Calculated properties

Compound & Symmetry & Theory & Remark & Result \\
\hline
monoclinic ordered Hf0.5Ti0.5Si2C3 & Cm, #8 & r2SCAN meta-GGA & - & lowest zone-centre optic mode frequency (negative when imaginary) 142.3 cm⁻¹ \\
rhombohedral MgMoBr6 & R-3, #148 & DFT-LDA & doubtful: it includes the strain energy of another functional's geometry & ΔHf -1.14 eV/atom \\